At the r2SCAN level, V5Se4 (I4/m) (under 4 GPa) shows a volume of 15.4 A^3/atom.
At the TASK level, GaAl7P2As6 (Pm) (+2% biaxial strain in the (100) plane, other dimensions held) shows a m_e* of 0.27 m0.
According to PET-OMAD-S+D3(BJ) (machine-learned potential), C30H20 (P-1) (under 2 GPa) has a volume of 8.3 A^3/atom.
According to PET-OMAD-S (machine-learned potential), BaPt3Cu2 (P6/mmm) (+1.2% uniaxial deformation along [0001]) has a volume of 17.7 A^3/atom.
According to mTASK, InGa7Te3Se5 (P3m1) (+3% isotropic strain within the (0001) plane) has a theoretical min. direct gap of 1.031 eV.
According to PBEsol, CuPtCo2O4 (P2/c) (at 4 GPa) (remark: doubtful: two programs disagree under PBEsol) has a mean density of states in a window of roughly ±0.4 eV centred on E_F of 0.532 states/eV per atom.
According to rev-vdW-DF2, PdCuAuIn (Pmmm) has a mean density of states in a window of roughly ±0.2 eV centred on E_F of 0.379 states/eV per atom and a Fermi-surface average of v_F of 7.454 10⁵ m/s.
According to LDA, Sr6TaSe8 (Fm-3m) has a mean density of states in a window of roughly ±0.4 eV centred on E_F of 0.438 states/eV per atom.
According to PBEsol, Ni4Co2AuIn3 (Pm) (+1.5% isotropic strain within the (001) plane) has a mean density of states in a window of roughly ±0.2 eV centred on E_F of 1.097 states/eV per atom, a near-E_F spin polarization of -53.69 %, a maximum local spin moment of 1.868 μ_B, an E(ε) − E(0) of 2.522 meV atom⁻¹ and a mean in-plane normal stress in the tension-positive convention of 1.718 GPa.
According to SevenNet-l3i5 (machine-learned potential), ZrNb9 (P4/mmm) has a volume of 18.8 A^3/atom.
At the SG4 level, La2Cu2Au3 (C2/m) shows a volume of 20.1 A^3/atom.
At the PET-OMat-S (machine-learned potential) level, Sn3Si13 (R3m) shows an elastic modulus C44 of 40.52 GPa, a ν_H of 0.237, an empirically estimated Vickers hardness of 6.928 GPa, a longitudinal wave speed c_L in a polycrystal of 6.396 km/s, an aggregate shear-wave velocity V_S of 3.754 km/s and a Debye temperature from elastic constants of 435.7 K.
According to PBEsol, MoPt2Cu (I4/mmm) has a theoretical electronic band gap of 0.00 eV.
According to PBEsol, FePt3Ni2 (Cmmm) has a volume of 13.1 A^3/atom.
According to HSE06, Mg2Y6N (Fm-3m) (-1.6% isotropic strain within the (001) plane) has a theoretical electronic band gap of 0.00 eV.
At the MS-PBEl level, Cu3AsS3Se (Cm) (-0.75% biaxial strain in the (010) plane) shows a mean density of states in a window of roughly ±0.2 eV centred on E_F of 0.103 states/eV per atom.
At the r²SCAN+D3(BJ) level, HfTiS3Se (Cm) (+1.8% shear strain between [001] and [010]) shows an E(ε) − E(0) of 1.236 meV atom⁻¹ and a shear stress of 1.021 GPa.
At the CHGNet 0.3.0 (machine-learned potential) level, a sheet of SnS2 shows a lowest zone-centre optic mode frequency (negative when imaginary) of 161.0 1/cm.
At the PET-OMAD-S (machine-learned potential) level, Ti4InSiC2 (P-6m2) (remark: without LO-TO splitting) shows a highest optical phonon frequency at Γ of 649 1/cm.
At the LAK level, PbHg2ZnTe4 (R3m) (remark: doubtful: it includes the strain energy of another functional's geometry) shows a formation energy per atom of -0.20 eV per atom.
At the SevenNet-l3i5 (machine-learned potential) level, Zr6CoSe2 (P-62m) shows a modulus of rigidity (Hill average) of 35.72 GPa, an E_Hill of 95.95 GPa, an elastic modulus C11 of 150.9 GPa, an elastic modulus C12 of 89.76 GPa, an elastic modulus C13 of 77.69 GPa and an elastic modulus C33 of 130.4 GPa.
According to rev-vdW-DF2, NbMo2Se2Te4 (P3m1) has a formation energy per atom of -0.40 eV per atom.
According to PET-OMat-S (machine-learned potential), Zr2InN (P63/mmc) has a volume of 17.7 A^3/atom.
According to PBEsol, Ag2CdSnSe2Te2 (Ama2) has a mean density of states in a window of roughly ±0.4 eV centred on E_F of 0.393 states/eV per atom and a ΔE relative to the Fmm2 configuration of 59.70 meV atom⁻¹.